| compound | space group | case | method | result |
|---|---|---|---|---|
| ZnSiAsSb | R3m | (11-20) surface, 4.1 Å film | DFT (PBE) | CBM depth below vacuum 4.1 eV |
| ZrTi3S2O6 | C2/m | - | DFT (PBE) | average distance from O to its 3 nearest neighbors 2.049 Å; average distance from S to its 3 nearest neighbors 2.425 Å |